Simulation summary

crystal; case; theory; remark; ²⁹Si isotropic hyperfine coupling constant [MHz]; anisotropic HF interaction constant b for ²⁹Si (defined by A∥ = a + 2b) [MHz]
diamond cubic elemental silicon; substitutional N dopant, charge 0, spin 1/2, about C3v symmetry, nucleus: Si with 4 Si at 2.35 to 2.36 Å, 5.83 Å from the atom with the most spin, mean of 3 alike; DD-PBE0 on HSE06 geometries; the isotropic part lacks core polarization; -17.8; -1.97